Computed values

| Crystal | Symmetry | Theory | C44 [GPa] | Hill-averaged Poisson ratio | Longitudinal sound speed in the polycrystalline material [km/s] | Transverse wave speed cT in a polycrystalline solid [km/s] | θD from the mean sound velocity [K] |
|---|---|---|---|---|---|---|---|
| Ni6SbSe2 | I4mm | PET-OMat-S (machine-learned potential) | 42.99 | 0.349 | 4.548 | 2.187 | 302.5 |